First-principles data

Formula  Space group  Theory  Result
Pb3Si2  R-3m  PET-OMat-S (machine-learned potential)  Hill shear modulus 13.87 GPa; VRH Young's modulus 37.13 GPa; c11 57.78 GPa; c12 25.82 GPa; c13 27.89 GPa; c33 66.05 GPa
BAl3N3Sb  P3m1  HSE06  calculated bandgap energy 0.0 eV
Ba3Sr3Te2Se4  C2  r2SCAN  atomic volume 36 Å^3/atom
NaMgP  R-3m  r2SCAN  calculated lowest direct bandgap 2.235 eV